First-principles data

At the HSE06 hybrid DFT level, the vacancy-tellurium pair (V_Ga–Te_P) in GaP (gallium phosphide) (ground-state configuration in each charge state) (remark: not checked against measurements) shows a relaxation volume (charge -2, Fermi level at the valence band top) of -1.3 Å³, a relaxation volume (charge -2, Fermi level at the conduction band bottom) of 5.2 Å³, a slope of the formation energy with tensile biaxial strain in the (001) plane (charge -2, Fermi level at the valence band top) of 8 meV/%, a slope of the formation energy with tensile strain under uniaxial stress along [110] (charge -2, Fermi level at the valence band top, minimum over orientations) of -7 meV/% and a slope of the formation energy with tensile strain under uniaxial stress along [110] (charge -2, Fermi level at the valence band top, maximum over orientations) of 15 meV/%. At the r2SCAN meta-GGA level, aluminum-site palladium (Pd_Al) in Ni2Al3 (P-3m1, No. 164) (energetically preferred site among the inequivalent ones) (remark: not checked against measurements) shows a solution energy (against bulk Pd and bulk Al) of 1.03 eV. At the r2SCAN meta-GGA level, an O atom (neighbours Ga at 1.85 Å (which has 5 O), Zn at 2.15 Å (4 O), In at 2.23 Å (6 O), In at 2.25 Å (5 O); 2.44 Å from the defect) at an O vacancy (charge +2; the missing O was bonded to 2 In and 1 Ga; nearest metals Ga at 2.3 Å, In at 2.5 Å, Zn at 2.6 Å, In at 2.9 Å and Zn at 3.2 Å) in non-crystalline InGaZnO4 formed by cooling at 3 kelvin per picosecond (remark: not checked against measurements; a learned potential made the glass; includes a lasting rearrangement of the glass; without the cell's charged background, about 0.2 eV higher per unit of positive charge; with the core hole its sign may differ) shows an initial-state O 1s binding-energy shift (relative to its element's mean in the defect-free film) of 0.48 eV and an initial-state O 1s binding-energy shift (relative to the same atom without the defect) of 0.70 eV. According to r2SCAN meta-GGA, an In atom (bonded to 4 O; 3.92 Å from the defect) at interstitial H (charge -1; as H on metal; nearest metals Zn at 1.7 Å, Ga at 2.0 Å, Zn at 2.0 Å, Ga at 3.1 Å and Zn at 3.2 Å) in amorphous indium gallium zinc oxide with an atomic ratio of In:Ga:Zn = 2:1:2 (remark: not checked against measurements; a learned potential made the glass; usually not the lowest form at this charge; without the cell's charged background, about 0.2 eV higher per unit of positive charge; with the core hole its sign may differ) has an initial-state In 1s binding-energy shift (relative to its element's mean in the defect-free film) of -0.25 eV and an initial-state In 1s binding-energy shift (relative to the same atom without the defect) of 0.07 eV.